Computed values

Q: What does DFT (PBEsol) give for a neutral vacant nickel site in pyrite-type NiS₂ (24-atom host supercell, Ni-rich regime)?
A: The defect formation energy is 1.06 eV.

Q: What does PET-OMat-S (machine-learned potential) give for a neutral vacant antimony site in half-Heusler VCoSb (24-atom supercell, referenced to the pure elements)?
A: The defect formation energy is 3.26 eV.

Task: estimate the DFT (PBEsol) result for a neutral vacant cesium site in rhombohedral CsGeI₃ (45-atom supercell, referenced to the pure elements).
Answer: defect formation energy 3.60 eV

Task: estimate the PET-OMat-S (machine-learned potential) result for a neutral Si vacancy in C54 TiSi2 [Fddd] (36-atom cell, Ti-rich).
Answer: defect formation energy 1.29 eV

Q: What does MACE-MPA-0 (machine-learned potential) give for a neutral H interstitial in Sr2Zr7O16 [R-3] (25-atom cell, from the pure elements)?
A: The defect formation energy is 0.62 eV.

Q: What does MACE-MPA-0+D3(BJ) (machine-learned potential) give for a neutral platinum-on-titanium antisite in TiPtSi [Pnma] (24-atom supercell, referenced to the pure elements)?
A: The defect formation energy is 1.83 eV.

Task: estimate the DFT (PBEsol) result for a neutral vacant boron site in BaInBO₃F₂ [P6̄2c] (48-atom supercell, referenced to the pure elements).
Answer: defect formation energy 10.72 eV

Task: estimate the DFT (LDA) result for a neutral O interstitial in PdNb2O3S3 [Cm] (27-atom cell, from the pure elements) (remark: doubtful: it includes the strain energy of another functional's geometry).
Answer: defect formation energy -1.17 eV

Task: estimate the DFT (PBEsol) result for a neutral vacant oxygen site (2-fold site) in HfSnSi₂O₈ [I4̄m2] (36-atom supercell, referenced to the pure elements) (remark: doubtful).
Answer: defect formation energy 5.66 eV

Q: What does WC give for a neutral vacant lead site in B1 PbTe (32-atom host supercell, Te-rich regime) (remark: doubtful: it includes the strain energy of another functional's geometry)?
A: The defect formation energy is 1.37 eV.

Task: estimate the DFT (PBE) result for a neutral vacant sulfur site in a sheet of WS₂ (36-atom host supercell, W-rich regime).
Answer: defect formation energy 1.58 eV

Task: estimate the MACE-MPA-0 (machine-learned potential) result for a neutral vacant phosphorus site in ordered In₀.₅Ga₀.₅P [R3̄m] (28-atom supercell, referenced to the pure elements).
Answer: defect formation energy -0.21 eV

Q: What does PBE+D3 give for a neutral Ge vacancy in Ge3Si3N8 [R3] (28-atom cell, from the pure elements) (remark: doubtful: it includes the strain energy of another functional's geometry)?
A: The defect formation energy is 7.30 eV.

Task: estimate the PET-OMAD-S (machine-learned potential) result for a neutral nitrogen-on-phosphorus antisite (site 1 of 3) in Al₃NP₂ [C222] (24-atom supercell, referenced to the pure elements).
Answer: defect formation energy -0.57 eV

Task: estimate the DFT (r2SCAN) result for a neutral Mg vacancy in MgCr2O4 [I41/amd] (28-atom cell, from the pure elements).
Answer: defect formation energy 7.08 eV

Task: estimate the MACE-MPA-0 (machine-learned potential) result for a neutral vacant gallium site (site 1 of 5) in Ga₅AlN₄P₂ [P3m1] (36-atom supercell, referenced to the pure elements).
Answer: defect formation energy 0.43 eV

Task: estimate the rev-vdW-DF2 result for a neutral vacant nitrogen site (site 2 of 3) in YSc₅N₆ [P3̄m1] (36-atom supercell, referenced to the pure elements) (remark: doubtful: it includes the strain energy of another functional's geometry).
Answer: defect formation energy 3.51 eV

Q: What does DFT (r2SCAN) give for a neutral cobalt-on-silicon antisite (site 3 of 3) in Ru₂Co₃Si₅ [P4/mmm] (40-atom supercell, referenced to the pure elements) (remark: doubtful: it includes the strain energy of another functional's geometry)?
A: The defect formation energy is -0.41 eV.

Q: What does r2SCAN+rVV10 give for a neutral titanium-on-hafnium antisite in ordered Hf₀.₅Ti₀.₅C [R3̄m] (28-atom supercell, referenced to the pure elements) (remark: doubtful: it includes the strain energy of another functional's geometry)?
A: The defect formation energy is 0.07 eV.

Q: What does MACE-MPA-0 (machine-learned potential) give for the neutral cadmium self-interstitial in ScCd₃ [P6₃/mmc] (24-atom host supercell, Cd-rich regime)?
A: The defect formation energy is 1.96 eV.

Q: What does rVV10 give for a neutral Be-on-Zn antisite in BeZnSe2 [P3m1] (36-atom cell, from the pure elements) (remark: doubtful: it includes the strain energy of another functional's geometry)?
A: The defect formation energy is -0.58 eV.

Task: estimate the DFT (LDA) result for a neutral calcium-on-tin antisite in CaHfAg₂Sn₄ [P4/mmm] (32-atom supercell, referenced to the pure elements) (remark: doubtful: it includes the strain energy of another functional's geometry).
Answer: defect formation energy -0.58 eV

Q: What does DFT (LDA) give for a neutral aluminum-on-yttrium antisite in YScAlN₃ [P3m1] (24-atom supercell, referenced to the pure elements) (remark: doubtful: it includes the strain energy of another functional's geometry)?
A: The defect formation energy is 1.77 eV.

Q: What does PET-OMat-S (machine-learned potential) give for a neutral W-on-Se antisite (next to 1 Mo and 2 W) in a sheet of WMo2S2Se4 (27-atom cell, from the pure elements)?
A: The defect formation energy is 5.51 eV.